Calculated properties

1. Na<sub>3</sub>LiO<sub>2</sub> (Pn-3m): MACE-MPA-0 (machine-learned potential) highest zone-centre vibration of the computed cell 367.3 cm⁻¹
2. In<sub>2</sub>H<sub>2</sub>ClF<sub>3</sub> (Fmmm): GGA-PBE (remark: doubtful: the cell and its end members may not have kept one structure) energy of mixing from InHF2 and InHCl2 in the P4/mmm structure 28.80 meV/atom
3. CuI (P3m1), two-dimensional (2D) nanosheet, 4-layer: r2SCAN+rVV10 calculated smallest direct gap 2.094 eV [experiment: bulk CuI (F-43m): band gap 2.94 eV (300 K, direct)]
4. Ta2WRu (P4/mmm), (110) surface, 9.0 Å film: r2SCAN+SOC density of states within about 0.2 eV of the Fermi level 0.795 states/eV per atom
5. YCrO<sub>3</sub> (Pnma), (001) facet, thickness t = 5.2 Å: LDA (remark: not the ground state) net magnetic moment 0.60 μB per atom
6. Hf2ZrC3 (P-3m1), (10-10) surface, 11.4 Å film: GGA-PBE work function 3.82 eV
7. InGaMgO<sub>4</sub> (R3m), (11-20) facet, thickness t = 8.4 Å: HSE ionization potential 6.94 eV
8. GaAl<sub>4</sub>AsP<sub>4</sub> (I-4): GFN1-xTB (tight binding) volume 21.6 Å³ per atom
9. NbSSe (R3m), sheet, 3 layers: LDA density of states within about 0.2 eV of the Fermi level 0.894 states/eV per atom
10. MnZnO<sub>2</sub> (P-6m2): WC (remark: not the ground state) net magnetic moment 1.23 μB per atom
11. Ta<sub>2</sub>BP, thin film exposing the (11-20) face, about 8 Å thick, orientation given in the ordered crystal's axes, with carbon in place of the outermost boron: WC density of states within about 0.2 eV of the Fermi level 0.535 states/eV per atom
12. Li<sub>2</sub>ClF (P4/mmm), (110) facet, thickness t = 4.8 Å: HSE06@PBE (remark: doubtful: the cells may differ in a second way, such as a distortion that only some of them made, so their differences needn't come from the stated change) calculated band gap 7.76 eV
13. MgZnGe<sub>2</sub>O<sub>6</sub> (R3): r²SCAN volume 9.8 Å³ per atom
14. rhombohedral GeTe, (11-20) facet, thickness t = 12.5 Å: HSE06@PBE electron affinity 3.91 eV [experiment: GeTe (R3m): electron affinity 4.2 eV (2e+20 carriers per cm³, from Al-Al2O3-GeTe junction, tunnelling)]
15. Sr4BiSb (I4mm), (100) surface, 7.5 Å film: vdW-DF-cx work function 1.60 eV
16. TiN, (110) facet, thickness t = 4.5 Å: GGA-PBEsol calculated band gap 0.00 eV [experiment: bulk TiN (rock-salt (B1), Fm-3m): band gap 0 eV (a metal, no gap)]